{"compound": "Ni3Sn-type Ti3In", "method": "WC", "DOS near E_F (about ±0.4 eV) [states/eV per atom]": 1.297}
{"compound": "tetragonal Fe3GaAl2 (110)", "space_group": "P4/mmm", "system": "8.1 Å film", "method": "PBEsol+DMFT", "maximum PM-phase persistent d-shell moment [μ_B]": 1.731, "highest instantaneous on-site magnetic moment of the d electrons [μ_B]": 2.236, "quasi-particle mass in units of the bare band mass": 3.206}
{"compound": "tetragonal Cs2AgCl7 (010)", "space_group": "I4/mmm", "system": "3.8 Å film", "method": "PBEsol+D3(BJ)", "CBM depth below vacuum [eV]": 5.86}
{"compound": "trigonal La2Pd4InAl", "space_group": "P-3m1", "method": "PET-OMat-S (machine-learned potential)", "elastic tensor component C44 [GPa]": 25.83, "Poisson's ratio (Hill)": 0.343, "polycrystalline longitudinal sound velocity [km/s]": 3.823, "S-wave velocity of the polycrystalline material [km/s]": 1.868, "Debye temperature derived from elastic moduli [K]": 223.6}
{"compound": "tetragonal IrRh2Pt (110)", "space_group": "P4/mmm", "system": "7.6 Å film", "method": "HSE06", "vacuum work function [eV]": 5.45}
{"compound": "hexagonal La2Cu2GeSn (11-20)", "space_group": "P-6m2", "system": "4.4 Å film", "method": "LDA", "CBM depth below vacuum [eV]": 3.80}
{"compound": "cubic VRu3", "space_group": "Pm-3m", "method": "HSE06", "DOS near E_F (about ±0.2 eV) [states/eV per atom]": 0.887, "mean Fermi velocity ⟨v_F⟩ [10⁵ m/s]": 5.747}
{"compound": "monoclinic CsInBr2 (001)", "space_group": "C2/c", "system": "13.3 Å film", "method": "r2SCAN", "remark": "doubtful: it includes the strain energy of another functional's geometry", "γ_surf [J/m²]": 0.06}
{"compound": "tetragonal Nb2CrRu (110)", "space_group": "P4/mmm", "system": "4.4 Å film", "method": "r²SCAN+SOC", "DOS near E_F (about ±0.2 eV) [states/eV per atom]": 0.886, "max. atomic spin moment m_s [μ_B]": 2.663, "magnitude of the largest atomic orbital magnetic moment [μ_B]": 0.018}
{"compound": "monoclinic ScAlNb2O8", "space_group": "Cm", "method": "r2SCAN", "a-axis lattice constant [Å]": 12.50, "b [Å]": 3.841, "unit cell dimension c [Å]": 6.676}
{"compound": "trigonal Hf3V2Se9Te", "space_group": "P3m1", "system": "neutral interstitial oxygen (O_i), 45-atom cell", "method": "HSE06+D3(BJ)", "net spin magnetisation per cell [μ_B]": 8.875, "max. atomic spin moment m_s [μ_B]": 1.925}
{"compound": "hexagonal Cd3SSe2", "space_group": "P63mc", "system": "neutral native cadmium interstitial (Cd_i), 48-atom cell, from the pure elements", "method": "HSE06", "remark": "doubtful: it includes the strain energy of another functional's geometry", "formation energy [eV]": 2.36}
{"compound": "orthorhombic Sn3SiGe4", "space_group": "Pmm2", "method": "PBEsol", "DOS near E_F (about ±0.4 eV) [states/eV per atom]": 0.111}
{"compound": "tetragonal GeSe2 (germanium diselenide)", "space_group": "I-42d", "system": "platinum incorporated on the germanium sublattice (PtGe), 1 in 16", "method": "PBEsol", "net spin magnetisation per cell [μ_B]": 2, "max. atomic spin moment m_s [μ_B]": 0.406}
{"compound": "monoclinic TaW3S2Se6", "space_group": "Pm", "system": "neutral tungsten antisite on the selenium site (WSe) (site 5 of 6), 24-atom cell, from the pure elements", "method": "OFR2", "remark": "doubtful: it includes the strain energy of another functional's geometry", "formation energy [eV]": 5.47}
{"compound": "monoclinic FeCr2Se4 (110)", "space_group": "C2/m", "system": "17.0 Å film", "method": "HSE06", "remark": "doubtful: the run may have ended in a false, metastable or unconverged electronic or spin state", "vacuum work function [eV]": 5.32}
{"compound": "Sn3Se3S", "system": "two-dimensional structure", "method": "PBEsol", "a-axis lattice constant [Å]": 3.842, "b [Å]": 10.87, "z_max − z_min of the atomic positions [Å]": 7.222}
{"compound": "3C-SiC", "space_group": "F-43m", "system": "Te substituting for Si, 1 in 16", "method": "r2SCAN", "ΔE_sub [eV]": 7.22}
{"compound": "orthorhombic MnFe3Co2", "space_group": "Cmmm", "method": "vdW-DF-cx", "remark": "doubtful: it includes the strain energy of another functional's geometry", "enthalpy of formation [eV/atom]": 0.02}
{"compound": "hexagonal FeB2 (iron diboride)", "space_group": "P63/mmc", "system": "(10-10) surface, 9.6 Å film", "method": "MACE-MPA-0 (machine-learned potential)", "γ_surf [J/m²]": 2.24}
{"compound": "orthorhombic Sc3ZrN4", "space_group": "Cmmm", "system": "carbon incorporated on the nitrogen sublattice (CN) (next to 4 Sc and 2 Zr), 1 in 16", "method": "PBEsol", "DOS near E_F (about ±0.4 eV) [states/eV per atom]": 0.135}
{"compound": "trigonal GeSiC", "space_group": "P-3m1", "system": "neutral silicon antisite on the germanium site (SiGe), 24-atom cell, from the pure elements", "method": "LAK", "remark": "doubtful: it includes the strain energy of another functional's geometry", "formation energy [eV]": -0.44}
{"compound": "tetragonal Zr3Pd2Zn", "space_group": "P4mm", "system": "neutral palladium-site vacancy (VPd) (14-fold site), 24-atom cell, from the pure elements", "method": "r²SCAN-L", "remark": "doubtful: it includes the strain energy of another functional's geometry", "formation energy [eV]": 2.02}
{"compound": "orthorhombic Sn3GeSe4", "space_group": "Cmc21", "method": "HSE06", "calculated E_gap [eV]": 1.27}